Calculated properties

Within LAK on r2SCAN geometries, a Zn atom (neighbours O at 1.97, 2.03, 2.05 and 2.10 Å; H at 1.76 Å; nearest metal Ga at 3.12 Å; 1.76 Å from the defect) at interstitial H (charge 0; as H on metal; nearest metals Zn at 1.7 Å, Zn at 1.8 Å, In at 3.0 Å, Zn at 3.1 Å and Ga at 3.5 Å) in a-InGaZnO₄ at a low density of 5.24 g/cm³ (remark: a learned potential made the glass; the structure isn't a minimum in HSE06; the isotropic part lacks core polarization; this form is never the stable one in HSE06) is found to have an A_iso(⁶⁷Zn) of -57.4 MHz, a principal ⁶⁷Zn HFCC (smallest in magnitude) of -41.7 MHz, a ⁶⁷Zn hyperfine coupling Ayy (intermediate-magnitude principal value) of -55.4 MHz and a ⁶⁷Zn hyperfine coupling Azz (largest-magnitude principal value) of -75.3 MHz.

Within r2SCAN, a Zn atom (neighbours O at 1.88, 1.97 and 1.99 Å; nearest metal Zn at 2.84 Å; 2.11 Å from the defect) at an O vacancy (charge +1; the missing O was bonded to 4 Zn; nearest metals Zn at 1.8 Å, Zn at 2.1 Å, Zn at 2.7 Å, Zn at 2.8 Å and Ga at 3.5 Å) in amorphous 1:3:6 indium-gallium-zinc oxide (remark: not checked against measurements; a learned potential made the glass; the isotropic part lacks core polarization; this form is never the stable one in HSE06) is found to have an A_iso(⁶⁷Zn) of 212 MHz, a principal ⁶⁷Zn HFCC (smallest in magnitude) of 201 MHz, a ⁶⁷Zn hyperfine coupling Ayy (intermediate-magnitude principal value) of 204 MHz and a ⁶⁷Zn hyperfine coupling Azz (largest-magnitude principal value) of 231 MHz.